diamond cubic Si (Fd-3m), Al on Si's site next to interstitial Co | HSE06 (remark: shallow levels aren't counted) | only stable charge 0 e
wurtzite gallium mononitride, complex formed by substitutional silicon on the gallium site and substitutional arsenic on the nitrogen site (Si<sub>Ga</sub>–As<sub>N</sub>) | HSE06 (remark: shallow levels aren't counted) | only stable charge 1 e